First-principles data

SbCOI3 in #99 by r²SCAN+D4 -> theoretical density 3.90 g/cm^3, E_compound − E_competing phases 315 meV/atom